Computed values

substitutional H at the Si site 1.4 Å below the Si-terminated (011) surface of MnP-type RhSi, b < a < c, H relaxed to the side of the vacancy, includes forming the vacancy / rev-vdW-DF2 (remark: this method missed its lab check on pure metals) / E_f(H_Si) with μ_H = ½ E(H2, g) and μ_Si from bulk Si: 2.41 eV / segregation energy E_seg with respect to the same type of site at a depth of 4.2 Å (negative if this site is favoured): -0.16 eV
nickel germanide (NiGe) (space group Pnma), isostructural with MnP, axes chosen so that b < a < c, pulled parallel to [010], only the axial stress nonzero / r2SCAN (remark: not checked against measurements) / critical engineering strain ε_c at peak tensile stress: 11.9 %